DFT results

Y2LuGaN (P4/mmm); DFT-PBEsol; formation energy -1.07 eV atom⁻¹